Simulation summary

Task: estimate the r2SCAN+rVV10 result for WNbMo4 (P-3m1, #164).
Answer: volume per atom 15.9 A^3/atom

Q: What does MACE-MPA-0 (machine-learned potential) give for VCr3Se5S (P1, #1)?
A: The volume per atom is 20.0 A^3/atom.